LaNiAl (P21/c), substitutional Zn impurity at the Al site, 1 in 8 / HSE / substitutional energy: 0.70 eV
Ta2Sn3Se10 (P-1) / r²SCAN+D3(BJ) / cell length a: 3.685 angstrom / lattice parameter b: 7.236 angstrom / unit-cell edge length c: 14.41 angstrom